First-principles data

atomic Br adsorbed on Si-terminated C54-TiSi2(111) precovered with 8.8 Br per nm² (cell cross-section 1.36 nm^2) was studied in RPBE//rev-vdW-DF2 (remark: the same calculation in rev-vdW-DF2 missed its lab check on clean surfaces; the surface itself rearranges; the layer has a lower arrangement that the search missed; the search may have missed a lower arrangement of the layer; may include a further rebuilding of the surface; the layer is metastable), where its adsorption energy ΔE_ads (exothermic negative) equals -1.57 eV and its change in E_ads with respect to the pristine surface (positive = less strongly bound) equals 0.85 eV.
Within rev-vdW-DF2, AlHI2 on the Al/Ni-terminated (110) surface of NiAl (remark: this method missed its lab check) is found to have an adsorption energy ΔE_ads (exothermic negative) of -2.18 eV and a formation energy with Al(s), HI(g) and H2(g) as reference states of -3.61 eV.
octafluorocyclobutane adsorbed on Si(110), with one H on each top Si atom (coverage 0.80 per nm², intact) was studied in r2SCAN+rVV10 (remark: not checked against measurements), where its adsorbate binding energy E_b (more negative = stronger binding) equals -0.28 eV.
Within rev-vdW-DF2//r2SCAN+rVV10, Mo(C6H6)2 on an amorphous Si2N2O substrate functionalized with NH2 (1.7/nm²), OH (3.4/nm²) and NH (3.4/nm²) (associative (non-dissociative) adsorption at 0.85 nm⁻²) (remark: not checked against measurements; one small patch, and a learned potential made the glass; the surface is metastable, as it has a lower form) is found to have an adsorbate binding energy E_b (more negative = stronger binding) of -0.67 eV.
Within r2SCAN+rVV10//rev-vdW-DF2, SiClI3 adsorbed on Si-terminated Mo5Si3(110) (remark: the same calculation in rev-vdW-DF2 missed its lab check; some starts fell apart, so it may be short-lived) is found to have an adsorption energy ΔE_ads (exothermic negative) of -2.45 eV and an energy of formation from HCl(g), SiH4(g), HI(g) and H2(g) of -5.31 eV.
NF3 adsorbed on amorphous Al2O3 with 7.2 F per nm² (coverage 0.90 per nm², intact) was studied in rev-vdW-DF2//r2SCAN+rVV10 (remark: not checked against measurements; partly dissociated, with a bond stretched by over 18%; one small patch, and a learned potential made the glass; the surface is metastable, as it has a lower form; at best metastable, as a reacted form is lower in r2SCAN+rVV10), where its adsorbate binding energy E_b (more negative = stronger binding) equals -0.45 eV.
H2O2 adsorbed on bare Cu(111) (coverage 1.14 per nm², intact) was studied in rev-vdW-DF2 (remark: the same calculation in r2SCAN+rVV10 missed its lab check; at best metastable, as a reacted form is lower in r2SCAN+rVV10), where its adsorbate binding energy E_b (more negative = stronger binding) equals -0.38 eV.
CH2CHCHCO on Rh(111) was studied in r2SCAN+rVV10//rev-vdW-DF2 (remark: the same calculation in rev-vdW-DF2 missed its lab check; the slab's lower magnetic state isn't used), where its adsorption energy ΔE_ads (exothermic negative) equals -3.48 eV and its formation energy relative to CH4(g), H2O(g) and H2(g) equals 3.70 eV.
CH3NH2 adsorbed on Si-terminated PtSi(011) (axes b < a < c) was studied in optB88-vdW//rev-vdW-DF2 (remark: the same calculation in rev-vdW-DF2 missed its lab check), where its adsorption energy ΔE_ads (exothermic negative) equals -1.50 eV and its formation energy relative to CH4(g), NH3(g) and H2(g) equals -0.47 eV.
Within RPBE-D3//r2SCAN+rVV10, GeH4 on the (0001) face of β-Si3N4 with surface densities of 6.0 nm⁻² F and 6.0 nm⁻² NH (associative (non-dissociative) adsorption at 0.67 nm⁻²) (remark: not checked against measurements) is found to have an adsorbate binding energy E_b (more negative = stronger binding) of -0.26 eV.
BF3 adsorbed on bare α-quartz SiO2(0001), closed by siloxane bridges (coverage 0.70 per nm², intact) was studied in r2SCAN+rVV10 (remark: not checked against measurements), where its adsorbate binding energy E_b (more negative = stronger binding) equals -0.31 eV.
Within r2SCAN+rVV10//rev-vdW-DF2, adsorbed AlH(CH3)Cl on Al-terminated θ-CuAl2(001) (remark: the same calculation in rev-vdW-DF2 missed its lab check) is found to have an adsorption energy ΔE_ads (exothermic negative) of -1.95 eV and an E_f (vs. Al(s), CH4(g), HCl(g), H2(g)) of -1.89 eV.
Within RPBE-D3//r2SCAN+rVV10, BuPO3H2 adsorbed on hydroxylated monoclinic HfO2(-111), with 2.3 terminal OH and 2.3 bridging OH per nm² (associative (non-dissociative) adsorption at 0.76 nm⁻²) (remark: not checked against measurements; at best metastable, as a reacted form is lower in r2SCAN+rVV10) is found to have an adsorbate binding energy E_b (more negative = stronger binding) of -2.25 eV.
CpH adsorbed on bare CoSi2(111), ending in a Si-Co-Si trilayer (associative (non-dissociative) adsorption at 0.91 nm⁻²) was studied in vdW-DF2 (remark: not checked against measurements; the slab relaxes otherwise than in r2SCAN+rVV10; may include a relaxation of the slab itself), where its adsorbate binding energy E_b (more negative = stronger binding) equals -0.46 eV.
Within RPBE//rev-vdW-DF2, MoO2Br2 adsorbed on Mo(110) with an Zn precoverage of 14.3 nm⁻² (cell cross-section 1.12 nm^2) (remark: the same calculation in rev-vdW-DF2 missed its lab check on clean surfaces) is found to have an adsorption energy ΔE_ads (exothermic negative) of 0.07 eV.
W(CO)6 adsorbed on a free monolayer of MoS2 (coverage 0.72 per nm², intact) was studied in ωB97M-V//r2SCAN+rVV10 (remark: not checked against measurements), where its adsorbate binding energy E_b (more negative = stronger binding) equals -0.45 eV.